Simulation summary

| Crystal | Space group | System | expt. | Method | Remark | Result |
|---|---|---|---|---|---|---|
| MnHfTi$_3$N$_4$ | P4/nmm | - | - | r2SCAN | - | density 7.62 g/cm³; cohesive energy 6.43 eV/atom; states at Fermi level 0.398 per eV per atom |
| Zr$_2$TiO$_6$ | Fddd | (131) surface plane | - | r2SCAN | - | surface energy 0.81 J/m2 |
| FeRuO$_4$ | P2$_1$/c | - | - | HSE06 | - | computed least direct gap 1.67 eV |
| NbSeF$_2$ | Cmmm | - | - | r2SCAN | - | net magnetic moment 0.00 μB/atom |
| Ge$_2$MoS$_7$ | C2/m | - | - | r²SCAN+rVV10 | - | density 3.49 g/cm³; energy above competing phases 194 meV/atom; cohesive energy 3.91 eV/atom |
| Li$_2$Mn$_2$GeO$_5$ | Cm | - | - | r2SCAN | - | density 3.96 g/cm³; energy above competing phases 39 meV/atom; cohesive energy 4.79 eV/atom |
| Mg$_2$MoO$_4$ | Fd$\bar{3}$m | - | - | r²SCAN, quasi-harmonic to first order | - | mean linear thermal expansion at 300 K by r2SCAN 5.1 10⁻⁶/K; mean linear thermal expansion from 300 to 1000 K by r2SCAN 6.8 10⁻⁶/K; mean Grüneisen parameter at 300 K by r2SCAN 0.85; thermal pressure coefficient at 300 K by r2SCAN 2.42 MPa/K |
| LuZrO$_3$F | P2$_1$ | - | - | DD-r²SCANH with spin-orbit coupling | - | computed band gap 6.60 eV |
| La$_2$ZnNiS$_5$ | P2$_1$ | - | - | r²SCAN+rVV10 | - | volume 20.8 Å³/atom |
| YCoIn$_2$ | P2/m | - | - | r2SCAN | the magnetic order is undecided | largest atomic moment 1.95 μB; magnetisation 0.23 T; size of the spin polarisation at Fermi level 6 %; lead of parallel spins over the best other order 0.0 meV per magnetic atom |
| Mn$_2$CoZn | P4/mmm | - | - | r2SCAN | - | density 7.36 g/cm³; energy above competing phases -9 meV/atom; cohesive energy 3.36 eV/atom; states at Fermi level 0.24 per eV per atom |
| InVO$_4$ | I4$_1$/a | - | - | DD-RSH-CAM with spin-orbit coupling | - | computed excess of the least direct gap over the band gap by DD-RSH-CAM 0.13 eV |
| Ba2Sr6Ti5Re3O24 | P4/mmm | - | - | r²SCAN+U | - | gain of the lowest order found, collinear or not, over the try's own 0.0 meV per magnetic atom; gain of a non-collinear order with the crystal held 0.0 meV per magnetic atom; gain of a non-collinear order over the lowest collinear one 0.0 meV per magnetic atom; gain of a non-coplanar order over the lowest flat or collinear one 0.0 meV per magnetic atom; lead of the lowest order, collinear or not, over parallel spins 347 meV per magnetic atom; magnetisation with spins free to turn 0.00 T |
| AlPO$_4$ | P$\bar{1}$ | - | AlPO4 (phase not stated): density 2.56 g/cm³ (specific gravity) | r2SCAN | - | density 2.79 g/cm³; energy above competing phases 20 meV/atom; cohesive energy 5.90 eV/atom |
| YAuGe | P6$_3$mc | - | - | r2SCAN | - | density 9.48 g/cm³; energy above competing phases -98 meV/atom; cohesive energy 4.73 eV/atom; states at Fermi level 0.13 per eV per atom |
| Mg$_2$Fe$_2$Se$_5$ | P$\bar{3}$m1 | - | - | r²SCAN+rVV10 | - | net magnetic moment 0.00 μB/atom |
| CrAgGe2 | C2/m | - | - | r2SCAN | the magnetic order is undecided | largest atomic moment 2.32 μB; magnetisation 0.00 T; size of the spin polarisation at Fermi level 0.00 % |
| FrRbRaSrBi2 | Pmc21 | - | - | r2SCAN | - | bulk modulus 17 GPa |
| LaMnF$_6$ | P4/nmm | - | - | r²SCAN+U | - | formation energy -3.49 eV/atom |
| Y$_4$B$_3$C$_4$ | P$\bar{1}$ | - | - | r²SCAN+rVV10 | - | computed band gap 0.00 eV |
| W$_5$O$_{12}$ | P2$_1$3 | - | - | HSE06 | - | net magnetic moment 0.00 μB/atom |
| GeS | P63mc | - | GeS (Pnma): cohesive energy 715 kJ/mol (heats of formation); GeS (amorphous): density 3.31 g/cm³ (freshly precipitated powder) | r2SCAN | - | density 2.98 g/cm³; energy above competing phases 107 meV/atom; cohesive energy 3.61 eV/atom |
| NaLaFeO$_4$ | P4/nmm | - | - | r²SCAN+U | the magnetic order is undecided | net magnetic moment 0.57 μB/atom |
| N3S3Cl3 | P21/m | - | - | HSE06+D3 | - | formation energy 0.24 eV/atom |